{"compound": "Ga3BAsBi3", "space_group": "Cm", "method": "LAK", "remark": "doubtful: it includes the strain energy of another functional's geometry", "formation energy referenced to the I-42m phases of Ga4AsBi3 and B4AsBi3 [meV atom⁻¹]": 53.16}
{"compound": "Ga2B2AsBi3", "space_group": "C2", "method": "DFT (LDA)", "remark": "doubtful: it includes the strain energy of another functional's geometry", "formation energy referenced to the I-42m phases of Ga4AsBi3 and B4AsBi3 [meV atom⁻¹]": 59.89}